First-principles data

With ωB97X-D3(BJ), we obtain for gaseous Cu(O2CH)2 (name: bis(formato)copper) a Cu-O distance (center to ligand) of 1.988 Å, a smallest O-Cu-O angle of 66 degrees and a largest O-Cu-O angle of 180 degrees.
With ωB97X-D3(BJ), we obtain for the gas-phase silylation Cu(dmap)2 + SiH4 → Cu(SiH3)(dmap) + Hdmap (Hdmap: 1-dimethylamino-2-propanol, dmap: 1-dimethylamino-2-propoxide) a Cu-O distance (reacting bond in the first reactant) of 1.88 Å, a Cu-O Mayer bond order (reacting bond in the first reactant) of 1.17, a Hirshfeld charge on the Cu in the first reactant of 0.57 e, a H-Si distance (reacting bond in the second reactant) of 1.48 Å and a H-Si Mayer bond order (reacting bond in the second reactant) of 0.96.
Calculations on gaseous Cu(hfac)(C2Me2) (C2Me2: 2-butyne, hfac: hexafluoroacetylacetonato) with PBE0-D3(BJ) yield a Cu-O distance (centre to ligand) of 1.945 Å, a Cu-C distance (centre to ligand) of 1.939 Å, an intrinsic atomic orbital charge on the central Cu of 0.91 e and a Bader charge on the central Cu of 0.75 e.
Calculations on the gas-phase ligand exchange Cu(dmap)2 + Si2H6 → CuH(dmap) + CH3N(CH3)CH2CH(CH3)OSiH2SiH3 (dmap: 1-dimethylamino-2-propoxide) with ωB97X-D3(BJ) yield a Cu-O distance (reacting bond in the first reactant) of 1.88 Å, a Cu-O Mayer bond order (reacting bond in the first reactant) of 1.17, a Hirshfeld charge on the Cu in the first reactant of 0.57 e, a Si-H distance (reacting bond in the second reactant) of 1.49 Å, a Si-H Mayer bond order (reacting bond in the second reactant) of 0.95 and a Hirshfeld charge on the Si at the reaction site in the second reactant of 0.2 e.
With ωB97X-D3(BJ), we obtain for the gas-phase protolysis Cu(acac)2 + HCl → Cu(acac)Cl + Hacac (Hacac: acetylacetone (enol), acac: acetylacetonate) a Cu-O distance (reacting bond in the first reactant) of 1.92 Å, a Cu-O Mayer bond order (reacting bond in the first reactant) of 1.16, a Hirshfeld charge on the Cu in the first reactant of 0.65 e, a H-Cl distance (reacting bond in the second reactant) of 1.28 Å and a H-Cl Mayer bond order (reacting bond in the second reactant) of 0.99.
With ωB97X-D3(BJ), we obtain for the transition state of the gas-phase ligand exchange Cu(acac)2 + SiH2Cl2 → Cu(acac)Cl + SiH2ClOC(CH3)(CHC(CH3)(O)) (doublet path; acac: acetylacetonate) a Cu-O distance (breaking bond) of 1.91 Å, a Cu-O Mayer bond order (breaking bond) of 0.81, a Si-Cl distance (breaking bond) of 2.42 Å, a Si-Cl Mayer bond order (breaking bond) of 0.62, a Cu-Cl distance (forming bond) of 2.33 Å and a Cu-Cl Mayer bond order (forming bond) of 0.58.
With ωB97X-D3(BJ), we obtain for the gas-phase protolysis Cu(acac)2 + CH3OH → Cu(CH3O)(acac) + Hacac (Hacac: acetylacetone (enol), acac: acetylacetonate) a Cu-O distance (reacting bond in the first reactant) of 1.92 Å, a Cu-O Mayer bond order (reacting bond in the first reactant) of 1.16, a Hirshfeld charge on the Cu in the first reactant of 0.65 e, a H-O distance (reacting bond in the second reactant) of 0.96 Å and a H-O Mayer bond order (reacting bond in the second reactant) of 0.98.